DFT results

compound & space group & theory & cell length a [Å] & lattice parameter b [Å] & c-axis length [Å] \\
\hline
CuNi$_{5}$F$_{12}$ & No. 65 & PBE+U & 6.622 & 6.666 & 9.395 \\